Relaxed structures from a DFT study of interstitial Zn at the As core of the 90° Shockley partial in AlAs (F-43m)

They can include metastable forms and reference structures, such as a clean host or a free molecule. Learned potentials proposed many of the starting structures, and made any amorphous part.

The defect in the dipole's cell (Al288As288Zn, charge +2), relaxed in r2SCAN:
577
Lattice="19.6482 -19.728 0.0167 22.0094 19.728 -0.0284 0 0 16.0645" pbc="T T T"
Al 22.741 -16.025 0.012
Al 18.03 -12.726 0.01
As 17.982 -10.267 0.006
As 10.992 -10.233 0.019
Al 20.311 -9.448 0.005
As 20.34 -6.987 0.005
As 27.226 -7.005 0.002
Al 22.66 -6.165 0.001
Al 29.535 -6.227 0.022
Al 8.61 -6.112 0.014
As 29.599 -3.752 0.017
As 36.279 -3.798 -0.006
As 8.52 -3.662 0.017
As 22.787 -3.699 -0.001
Al 3.816 -2.861 0.009
Al 18.213 -2.865 -0.001
Al 1.107 0.415 0.012
Al 7.932 0.405 0.038
As 21.195 2.876 -0.004
Al 30.601 3.563 0.002
Al 23.517 3.714 -0.008
Al 16.686 3.759 -0.001
As 30.64 6.119 0.014
As 16.752 6.201 0.007
As 23.626 6.172 -0.001
Al 19.045 7.003 0.001
Al 25.938 7.004 0
As 12.153 9.422 -0.01
As 19.064 9.454 0.007
As 25.991 9.46 0.001
Al 14.454 10.213 0.029
Al 21.36 10.284 -0.004
Al 28.304 10.302 0.007
As 21.323 12.742 -0.008
As 28.298 12.756 -0.006
Al 16.719 13.477 -0.001
Al 23.627 13.571 -0.013
As 23.515 16.027 -0.025
Al 18.89 16.82 -0.023
As 3.44 -0.416 0.071
As 14.429 12.663 0.075
Al 31.91 -3.024 0.234
Al 13.977 0.617 0.25
As 32.481 -0.594 0.753
Al 11.651 0.608 1.359
As 34.785 -0.614 1.756
As 12.262 -3.57 1.858
As 28.809 -0.491 1.939
Al 24.363 0.421 1.933
As 10.97 2.933 1.92
As 16.989 -16.849 2.012
Al 19.308 -16.016 2.017
As 19.179 -13.56 2.016
As 26.066 -13.527 1.99
Al 14.604 -12.706 2.024
Al 21.496 -12.737 2.014
As 14.475 -10.254 2.015
As 21.452 -10.279 2.011
As 28.336 -10.278 1.997
Al 23.761 -9.454 2.011
Al 30.651 -9.53 2.01
Al 9.828 -9.371 2.033
Al 16.836 -9.434 2.017
As 30.641 -7.091 2.016
As 16.857 -6.971 2.02
As 23.784 -6.996 2.008
As 9.843 -6.893 2.022
Al 19.2 -6.157 2.014
Al 26.093 -6.198 2.006
Al 12.198 -6.047 1.952
As 5.033 -3.666 2.026
As 19.33 -3.695 2.018
As 26.182 -3.732 2.002
Al 35.153 -3.056 2.02
Al 28.487 -2.965 2.018
Al 21.668 -2.863 2.003
Al 14.707 -2.81 1.986
As 22.019 -0.411 1.985
Al 17.546 0.412 2.031
Al 39.332 0.424 1.968
As 4.229 2.868 1.999
As 17.768 2.872 2.007
As 24.691 2.875 1.992
Al 34.308 3.533 2.002
Al 20.066 3.706 2.009
Al 27.045 3.672 2
Al 6.494 3.754 1.962
Al 13.235 3.796 1.971
As 27.109 6.143 2.009
As 34.159 6.092 2.002
As 13.295 6.232 2.006
As 20.174 6.165 2.01
Al 8.716 7.007 1.957
Al 15.601 6.987 2.015
Al 22.475 7.004 2.009
As 15.61 9.432 2.033
As 22.516 9.463 2.007
As 29.512 9.48 2.021
Al 17.904 10.25 2.016
Al 24.825 10.3 2.008
As 17.867 12.706 2.017
As 24.808 12.759 2
Al 20.156 13.543 2.002
Al 27.125 13.604 2.005
As 20.042 16.003 1.987
Al 22.329 16.846 1.982
As 21.996 19.301 1.984
Al 32.931 -6.315 2.122
Al 7.359 -2.786 2.059
As 15.272 -0.418 2.063
Al 4.648 0.424 2.054
As 31.809 2.759 2.116
Zn 31.777 5.29 2.09
Al 29.393 7.028 2.053
As 7.026 -0.341 2.179
As 32.891 -3.869 2.263
Al 31.031 0.316 2.497
As 11.796 -0.385 3.674
Al 11.206 -2.753 3.928
As 38.128 -0.429 3.919
Al 27.681 0.39 3.909
Al 35.759 0.396 3.893
Al 9.868 3.784 3.949
As 20.448 -16.854 4.025
Al 22.753 -16.025 4.027
As 15.686 -13.572 4.039
As 22.632 -13.57 4.022
Al 18.029 -12.733 4.024
Al 24.933 -12.746 4.014
As 17.984 -10.275 4.022
As 24.885 -10.294 4.016
As 10.994 -10.238 4.039
Al 20.312 -9.454 4.019
Al 27.189 -9.502 4.008
Al 13.335 -9.375 4.029
As 27.182 -7.059 4.015
As 20.342 -6.995 4.017
As 13.341 -6.898 3.995
Al 29.497 -6.351 4.025
Al 22.659 -6.167 4.015
Al 15.707 -6.112 4.029
Al 8.684 -5.993 4.036
As 29.487 -3.925 4.012
As 36.286 -3.775 4.049
As 15.805 -3.65 4.036
As 22.78 -3.706 4.01
As 8.717 -3.485 4.039
Al 3.795 -2.87 4.025
Al 25.094 -2.89 4.008
Al 18.188 -2.848 4.023
As 3.447 -0.421 4.016
As 25.385 -0.429 3.978
Al 1.131 0.421 3.998
Al 14.093 0.395 4.037
Al 20.917 0.421 4.027
As 28.202 2.826 4.031
As 35.476 2.848 4.027
As 14.325 2.866 3.964
As 21.209 2.876 4.012
As 7.566 3.013 3.997
Al 16.62 3.688 4.006
Al 23.531 3.711 4.006
Al 37.827 3.692 3.989
As 16.719 6.148 4.021
As 9.858 6.23 3.959
As 23.64 6.175 4.012
Al 12.155 7.013 4.009
Al 19.019 6.972 4.016
Al 25.952 7.018 4.02
As 19.051 9.429 4.019
As 12.148 9.452 4.018
As 26.015 9.482 4.012
Al 14.461 10.204 4.047
Al 21.347 10.27 4.016
Al 28.332 10.344 4.026
As 21.314 12.729 4.01
As 28.359 12.819 4.008
Al 16.72 13.491 4.033
Al 23.617 13.561 4.006
As 23.5 16.017 3.993
Al 18.886 16.841 3.986
As 18.579 -0.408 4.079
As 30.627 6.11 4.128
Al 33.036 7.034 4.106
As 14.445 12.644 4.091
Al 30.595 3.546 4.212
Al 31.701 -3.065 4.267
Al 8.049 0.615 4.271
As 31.177 -0.633 4.825
Al 10.371 0.605 5.382
As 28.863 -0.627 5.79
As 34.813 -0.487 5.929
Al 39.312 0.415 5.94
As 10.981 2.937 5.936
As 16.967 -16.856 6.03
Al 19.293 -16.026 6.032
As 19.17 -13.567 6.035
As 26.064 -13.526 6.037
Al 14.536 -12.703 6.047
Al 21.489 -12.745 6.031
As 21.445 -10.286 6.03
As 28.337 -10.279 6.018
As 14.499 -10.242 6.025
Al 23.754 -9.463 6.022
Al 30.646 -9.51 6.044
Al 16.841 -9.429 6.031
As 16.872 -6.973 6.022
As 23.771 -7.008 6.025
As 9.843 -6.897 6.04
Al 19.208 -6.157 6.025
Al 26.081 -6.224 6.025
Al 12.195 -6.046 6.027
As 26.151 -3.768 6.023
As 5.01 -3.697 6.024
As 19.339 -3.701 6.02
As 12.252 -3.566 6.023
Al 28.458 -3.055 6.011
Al 35.129 -2.958 6.039
Al 21.674 -2.868 6.022
Al 7.323 -2.802 6.03
As 22.034 -0.419 6.027
Al 24.345 0.435 6.008
As 4.22 2.874 6.025
As 17.744 2.867 6.019
As 24.678 2.886 6.019
Al 13.268 3.727 5.981
Al 20.056 3.695 6.016
Al 27.022 3.696 6.03
Al 6.494 3.753 6.03
As 13.29 6.179 6.002
As 20.168 6.157 6.023
As 27.115 6.164 6.026
Al 8.718 7.002 5.979
Al 15.59 6.971 6.031
Al 22.473 6.993 6.021
As 22.514 9.452 6.021
As 29.511 9.487 6.035
Al 17.904 10.235 6.029
Al 24.823 10.285 6.023
As 17.876 12.687 6.029
As 24.799 12.742 6.012
Al 20.157 13.549 6.016
Al 27.114 13.581 6.012
As 20.041 16.013 5.998
Al 22.33 16.855 5.999
As 22.01 19.314 5.974
Al 9.833 -9.376 6.062
As 30.639 -7.068 6.054
Al 32.939 -6.307 6.111
Al 14.667 -2.787 6.063
As 6.752 -0.408 6.103
Al 4.479 0.414 6.063
Al 17.377 0.421 6.072
Al 34.291 3.691 6.059
As 34.217 6.157 6.056
As 15.606 9.419 6.052
As 32.908 -3.86 6.199
As 14.993 -0.344 6.185
As 31.959 2.825 6.19
Al 29.407 7.038 6.167
Al 32.607 0.437 6.5
As 10.223 -0.403 7.68
Al 10.84 -2.777 7.937
Al 27.926 0.412 7.924
Al 35.97 0.389 7.892
As 20.437 -16.856 8.042
Al 22.74 -16.025 8.045
As 15.689 -13.557 8.049
As 22.635 -13.564 8.04
Al 18.021 -12.728 8.046
Al 24.926 -12.704 8.031
As 17.983 -10.268 8.041
As 24.897 -10.254 8.032
Al 27.209 -9.463 8.025
Al 13.335 -9.41 8.038
Al 20.31 -9.448 8.038
As 20.341 -6.987 8.038
As 27.226 -7.006 8.034
As 13.371 -6.945 8.01
Al 22.661 -6.164 8.035
Al 15.724 -6.139 8.033
As 36.279 -3.801 8.027
As 8.52 -3.662 8.05
As 15.853 -3.686 8.027
As 22.789 -3.699 8.032
Al 3.816 -2.861 8.042
Al 18.212 -2.866 8.033
Al 25.109 -2.873 8.026
As 18.581 -0.425 8.025
As 25.553 -0.423 7.954
As 38.269 -0.437 7.976
Al 1.106 0.415 8.047
Al 20.896 0.423 8.014
As 35.479 2.829 8.045
As 7.63 2.878 8.01
As 21.196 2.876 8.027
As 28.239 2.855 8.008
As 14.405 3.016 8.016
Al 23.518 3.713 8.027
Al 37.81 3.709 8.019
Al 9.886 3.766 7.95
Al 16.686 3.759 8.031
As 9.854 6.209 7.982
As 16.752 6.201 8.04
As 23.63 6.171 8.031
Al 12.16 6.979 8.011
Al 19.045 7.003 8.034
Al 25.948 6.997 8.047
As 12.153 9.42 8.022
As 19.065 9.454 8.039
As 25.997 9.456 8.032
Al 21.361 10.284 8.03
As 21.323 12.743 8.025
As 28.3 12.753 8.026
Al 16.718 13.476 8.031
Al 23.627 13.571 8.021
As 23.514 16.027 8.009
Al 18.887 16.823 8.01
As 10.996 -10.254 8.06
Al 29.535 -6.227 8.056
Al 8.61 -6.112 8.052
As 29.601 -3.755 8.052
As 3.439 -0.417 8.104
Al 7.933 0.405 8.07
Al 30.62 3.627 8.138
As 30.661 6.114 8.079
Al 32.994 6.995 8.054
Al 14.454 10.213 8.061
Al 28.314 10.296 8.054
As 14.428 12.663 8.107
Al 31.916 -3.031 8.266
Al 13.977 0.617 8.282
As 32.477 -0.619 8.782
Al 11.651 0.608 9.391
As 34.78 -0.621 9.785
As 12.262 -3.569 9.89
As 16.981 -16.845 10.045
Al 19.3 -16.014 10.05
As 19.179 -13.558 10.049
As 26.066 -13.527 10.022
Al 21.495 -12.736 10.046
As 14.482 -10.273 10.047
As 21.454 -10.278 10.043
As 28.336 -10.28 10.029
Al 23.762 -9.452 10.043
Al 30.651 -9.531 10.042
Al 16.824 -9.439 10.049
As 30.641 -7.094 10.049
As 23.787 -6.994 10.041
Al 19.198 -6.157 10.047
Al 26.096 -6.193 10.039
Al 12.197 -6.047 9.985
As 26.192 -3.728 10.033
Al 21.668 -2.862 10.036
Al 28.496 -2.945 10.05
Al 14.706 -2.81 10.018
As 28.848 -0.481 9.975
As 22.02 -0.411 10.018
Al 24.364 0.424 9.967
Al 39.326 0.429 10.002
As 4.23 2.868 10.031
As 10.97 2.933 9.952
As 17.768 2.872 10.039
As 24.692 2.875 10.023
Al 34.199 3.589 10.05
Al 20.067 3.706 10.04
Al 27.047 3.681 10.033
Al 6.494 3.754 9.994
Al 13.235 3.796 10.003
As 34.156 6.086 10.036
As 13.295 6.232 10.038
As 20.177 6.164 10.042
As 27.139 6.151 10.041
Al 8.716 7.006 9.989
Al 15.601 6.988 10.048
Al 22.479 7.002 10.04
As 22.519 9.462 10.039
Al 17.904 10.25 10.048
Al 24.83 10.296 10.039
As 17.866 12.705 10.05
As 24.81 12.757 10.032
Al 20.155 13.545 10.034
Al 27.127 13.601 10.036
As 20.039 16.004 10.019
Al 22.327 16.848 10.015
As 21.991 19.302 10.017
Al 14.489 -12.749 10.053
Al 9.829 -9.379 10.067
As 16.859 -6.974 10.053
As 9.845 -6.896 10.055
As 5.033 -3.667 10.058
As 19.33 -3.695 10.05
Al 35.151 -3.057 10.052
Al 7.359 -2.785 10.091
As 15.273 -0.418 10.095
Al 4.648 0.424 10.086
Al 17.546 0.412 10.064
Al 29.472 6.978 10.083
As 15.609 9.433 10.066
As 29.518 9.456 10.053
Al 32.931 -6.317 10.157
As 7.026 -0.341 10.211
As 31.767 2.78 10.178
As 32.892 -3.876 10.3
Al 31.074 0.405 10.507
As 11.797 -0.384 11.707
Al 27.692 0.405 11.925
Al 35.745 0.409 11.917
Al 24.933 -12.746 12.047
As 24.885 -10.294 12.048
Al 27.189 -9.502 12.04
Al 13.326 -9.384 12.041
As 27.183 -7.059 12.047
As 20.344 -6.994 12.049
As 13.341 -6.902 12.024
Al 22.66 -6.165 12.046
As 29.489 -3.926 12.04
As 22.783 -3.705 12.042
Al 25.098 -2.886 12.036
Al 11.206 -2.752 11.959
As 3.447 -0.421 12.048
As 25.396 -0.427 12.007
As 38.118 -0.427 11.951
Al 1.13 0.421 12.029
As 14.325 2.866 11.997
As 21.208 2.875 12.044
As 35.459 2.857 12.031
As 7.566 3.013 12.029
Al 16.621 3.688 12.038
Al 23.53 3.71 12.033
Al 37.807 3.702 12.016
Al 9.868 3.784 11.982
As 9.858 6.229 11.992
As 23.644 6.174 12.043
Al 12.155 7.013 12.041
Al 19.02 6.972 12.047
Al 25.961 7.011 12.036
Al 32.997 6.983 12.036
As 26.02 9.478 12.043
Al 21.349 10.269 12.046
Al 28.341 10.337 12.042
As 21.315 12.728 12.041
As 28.362 12.816 12.039
Al 23.618 13.56 12.036
As 23.5 16.016 12.024
Al 18.883 16.845 12.017
As 20.448 -16.853 12.054
Al 22.752 -16.025 12.058
As 15.686 -13.565 12.052
As 22.632 -13.57 12.054
Al 18.019 -12.734 12.053
As 10.998 -10.264 12.062
As 17.985 -10.275 12.051
Al 20.31 -9.453 12.05
Al 29.497 -6.35 12.056
Al 15.704 -6.114 12.057
Al 8.684 -5.992 12.063
As 36.285 -3.776 12.081
As 15.805 -3.651 12.067
As 8.717 -3.484 12.07
Al 3.795 -2.871 12.056
Al 18.187 -2.848 12.054
As 18.579 -0.408 12.111
Al 14.093 0.395 12.07
Al 20.916 0.421 12.058
As 28.208 2.834 12.058
As 16.72 6.148 12.053
As 30.657 6.107 12.108
As 19.051 9.429 12.051
As 12.148 9.451 12.05
Al 14.461 10.205 12.081
As 14.445 12.644 12.126
Al 16.719 13.491 12.066
Al 30.604 3.621 12.158
Al 31.699 -3.057 12.299
Al 8.049 0.615 12.303
As 31.183 -0.634 12.83
Al 10.371 0.605 13.415
As 28.871 -0.628 13.804
As 16.969 -16.855 14.049
As 28.337 -10.279 14.05
As 14.499 -10.242 14.045
Al 12.195 -6.047 14.05
Al 28.458 -3.052 14.035
As 34.81 -0.487 13.96
Al 24.346 0.434 14.032
Al 39.311 0.415 13.965
As 10.981 2.938 13.969
Al 13.268 3.727 14.014
Al 20.056 3.694 14.047
Al 27.016 3.696 14.033
As 13.29 6.179 14.035
As 34.216 6.159 14.032
Al 8.718 7.002 14.012
Al 22.473 6.992 14.048
Al 29.408 7.037 14
Al 24.824 10.284 14.047
As 24.799 12.742 14.043
Al 20.157 13.549 14.046
Al 27.115 13.58 14.039
As 20.041 16.013 14.028
Al 22.33 16.854 14.03
As 22.009 19.314 14.004
Al 19.295 -16.026 14.06
As 19.169 -13.567 14.063
As 26.064 -13.526 14.069
Al 14.534 -12.702 14.05
Al 21.489 -12.745 14.063
As 21.445 -10.286 14.061
Al 23.754 -9.463 14.053
Al 30.646 -9.509 14.076
Al 9.834 -9.377 14.056
Al 16.84 -9.429 14.056
As 30.639 -7.067 14.086
As 16.872 -6.972 14.052
As 23.772 -7.008 14.056
As 9.843 -6.897 14.069
Al 32.938 -6.303 14.146
Al 19.208 -6.157 14.055
Al 26.081 -6.223 14.056
As 26.152 -3.768 14.053
As 5.01 -3.698 14.055
As 19.339 -3.7 14.051
As 12.252 -3.566 14.054
Al 35.127 -2.958 14.07
Al 21.675 -2.868 14.052
Al 7.323 -2.803 14.061
Al 14.667 -2.788 14.093
As 6.751 -0.408 14.135
As 22.035 -0.419 14.058
Al 4.479 0.414 14.094
Al 17.377 0.421 14.104
As 4.22 2.874 14.057
As 17.744 2.867 14.052
As 24.674 2.885 14.05
Al 34.291 3.695 14.063
Al 6.494 3.754 14.062
As 20.168 6.156 14.054
As 27.113 6.164 14.062
Al 15.591 6.97 14.062
As 15.607 9.419 14.085
As 22.514 9.452 14.052
As 29.511 9.488 14.07
Al 17.904 10.235 14.06
As 17.876 12.687 14.061
As 32.904 -3.855 14.234
As 14.993 -0.344 14.218
As 31.961 2.822 14.162
Al 32.597 0.435 14.508
As 10.223 -0.403 15.712
Al 27.924 0.396 15.928
Al 35.977 0.374 15.917
As 13.37 -6.942 16.04
Al 10.841 -2.778 15.968
As 25.549 -0.424 15.982
As 38.276 -0.44 16.006
Al 20.896 0.423 16.045
As 28.222 2.846 16.031
As 35.505 2.822 16.038
As 7.63 2.878 16.043
As 14.404 3.016 16.049
Al 37.836 3.702 16.045
Al 9.886 3.766 15.983
As 9.854 6.21 16.015
Al 12.16 6.98 16.044
Al 33.029 7.036 15.993
As 20.438 -16.856 16.072
As 15.687 -13.561 16.062
As 22.635 -13.564 16.071
Al 24.927 -12.703 16.063
As 24.897 -10.253 16.064
Al 27.209 -9.463 16.057
Al 13.342 -9.404 16.051
Al 15.726 -6.138 16.062
As 15.853 -3.686 16.059
Al 25.107 -2.876 16.054
As 18.582 -0.424 16.057
